Computed values

r2SCAN gives AlLa2Ni3Sn4 (#115) a calculated band gap of 0.0 eV.
r2SCAN predicts that LaRuSn (#62) has a resistivity times mean free path along worst axis of 26.3 ×10⁻¹⁶ Ω m².
r2SCAN predicts that VS (vanadium monosulfide) (#194) has a shear modulus of 66.2 GPa, a Young's modulus of 162 GPa, a Poisson ratio of 0.22, a density of 4.40 g/cm³, a hydrostatic bulk modulus of 95.8 GPa and a universal anisotropy index of 0.76. Experiment gives it a density of 4.89 g/cm³ (hexagonal, theoretical density).
r2SCAN gives NaH2PO4 (monosodium phosphate) (#14) an energy above hull of 0.0 meV/atom, a cohesive energy of 4.48 eV/atom and a density of 2.40 g/cm³. Measurements on it find a density of 2.36 g/cm³.